First-principles data

r2SCAN gives Zr8NS2 (#12) a resistivity times mean free path along worst axis of 21.9 ×10⁻¹⁶ Ω m².